hexagonal pentatantalum trisilicide in P6_3/mcm; revPBE (remark: doubtful: it includes the strain energy of another functional's geometry); E_f -0.49 eV per atom [experimental value: Ta5Si3 (I4/mcm): formation enthalpy -335 kJ/mol (298 K)]
gallium aluminum oxide GaAlO3 in R32, R32 order with 12% unlike pairs; PBEsol; E_f -2.54 eV per atom